Computed values

Task: estimate the LDA result for rhombohedral Hg2PBr (R3m) (remark: doubtful: it includes the strain energy of another functional's geometry).
Answer: energy of formation -0.16 eV per atom

Q: What does PBEsol give for hexagonal diamond Sn (P63/mmc)?
A: The density of states within about 0.4 eV of the Fermi level is 0.108 states/eV per atom.

Task: estimate the PBE result for a neutral Te vacancy in a sheet of MoTe2 (36-atom cell, Te-rich).
Answer: defect formation energy 2.41 eV

Task: estimate the r2SCAN result for double perovskite Cs2AgInF6 (Fm-3m).
Answer: energy of formation -2.65 eV per atom

Task: estimate the LDA result for a (11-20)-oriented surface of rhombohedral ordered Sr0.5Ca0.5Br2 (R-3m) (film 7.8 angstroms in thickness).
Answer: ionization potential 5.40 eV

Q: What does PBEsol give for a neutral O vacancy (VO) (site 4 of 4) in monoclinic ordered Hf0.5Zr0.5O2 (Pc) (24-atom supercell)?
A: The mean outward shift of the defect site's first shell of neighbours is -0.004 Å and the largest shift of a host atom is 0.070 Å.

Task: estimate the PBEsol result for a (100)-oriented surface of tetragonal ordered Hf0.5Zr0.5C (P4/nmm) (film 8.2 angstroms in thickness).
Answer: surface energy 3.70 J/m²

Task: estimate the MACE-MPA-0 (machine-learned potential) result for rhombohedral Si5CGe4 (R3m) (remark: without LO-TO splitting).
Answer: top optical phonon 637 cm⁻¹